Calculated properties

compound  symmetry  case  functional  result
MgZr2Ga  P4/mmm  -  DFT-HSE06  calculated energy gap 0.00 eV
Ag2GaBSSe3  P1  -  PBEsol+D3(BJ)  calculated minimum direct band gap 1.273 eV
PbHg2MgS4  I-4  -  DFT-r2SCAN  maximum zone-centre phonon frequency ω_max of the modelled cell 320.3 cm⁻¹
SrMg5P4  P-3m1  -  DFT-HSE06  calculated energy gap 1.90 eV
In5AlP4As2  P3m1  -  PET-OMat-S (machine-learned potential)  lowest Γ-point phonon frequency excluding acoustic modes (imaginary reported as negative) 32.16 cm⁻¹
Mg2GaBiO6  R3  -4.5% biaxial strain in the (10-10) plane, other dimensions held  SevenNet-l3i5 (machine-learned potential)  E(ε) − E(0) 53.98 meV atom⁻¹; mean biaxial stress (tension positive) -18.66 GPa
Sc6YBiO12  R-3  -  DFT-PBEsol  E_f -3.21 eV atom⁻¹
AsS2  C2/m  with the lattice vectors of SbS2  PET-OMat-S+D3(BJ) (machine-learned potential)  lowest Γ-point phonon frequency excluding acoustic modes (imaginary reported as negative) -143.2 cm⁻¹
Ga3Al2N4P  Cm  +2% biaxial strain in the (010) plane  DFT-r2SCAN  lowest Γ-point phonon frequency excluding acoustic modes (imaginary reported as negative) 114.2 cm⁻¹
Y4BNS2  P2/m  -  HISS  electronic DOS in a window of about ±0.2 eV centered on the Fermi energy 0.139 states/eV per atom
BaRu2BGe2  P4/mmm  -  DFT-PBEsol  bulk modulus B 98 GPa
MgLaZnIn2  I4mm  -  DFT-r2SCAN  electronic DOS in a window of about ±0.2 eV centered on the Fermi energy 0.287 states/eV per atom; ħω_p (directional average) 4.061 eV; ωp (basal plane) 4.584 eV; c-axis Drude plasma frequency 2.731 eV; orientationally averaged ρλ figure of merit 22.66 10⁻¹⁶ Ω m²; bulk resistivity × MFP, basal plane 18.95 10⁻¹⁶ Ω m²